- a-InGaZnO4 (low density, 5.53 g/cc), O atom (neighbours Zn at 1.97 Å (which has 4 O), In at 2.02 Å (5 O), In at 2.11 Å (5 O); H at 1.98 Å; 1.98 Å from the defect) with the most spin in its sphere at interstitial H (charge 0; as H on metal; nearest metals In at 2.1 Å, In at 2.7 Å, In at 2.8 Å, Zn at 3.0 Å and In at 3.4 Å): HSE06 on r2SCAN geometries (remark: a learned potential made the glass; this form is never the stable one in HSE06) one-third of the trace of the ¹⁷O hyperfine tensor -60.0 MHz, smallest-magnitude principal value of the ¹⁷O hyperfine tensor -7.0 MHz, ¹⁷O hyperfine principal value (intermediate in magnitude) -8.0 MHz, largest-magnitude principal value of the ¹⁷O hyperfine tensor -165 MHz